DFT results

- ordered Hf0.25Zr0.75O2 in Pmm2, orthorhombic: DFT-LDA calculated band gap Eg 3.99 eV
- h-BN in P63/mmc, +2% biaxial strain in the (0001) plane, other dimensions held: HSE06@PBE calculated band gap Eg 4.59 eV; vs experimental value: unstrained BN (hexagonal, P63/mmc): band gap 6.4 eV (approximate)
- Mg2Sb2O7 in C2/m, monoclinic: GGA-PBEsol calculated band gap Eg 2.12 eV
- Hf3P2Se2S in Amm2, orthorhombic, under 3 GPa: GGA-PBE calculated band gap Eg 0.00 eV
- rock-salt ZnO: HSE calculated band gap Eg 2.71 eV; vs experimental value: ZnO (wurtzite, P63mc): band gap 3.37 eV
- ordered Sc0.25Ga0.25Al0.5N in P3m1, trigonal, +1.5% biaxial strain parallel to (0001): DFT-LDA calculated band gap Eg 3.02 eV
- PbZrBr6 in P312, trigonal: GW (G0W0@PBE) calculated band gap Eg 4.48 eV
- ordered Cd0.125Hg0.25Zn0.625Se in Pm, monoclinic, using the CdHg2Zn5S8 cell parameters: DFT-LDA calculated band gap Eg 0.63 eV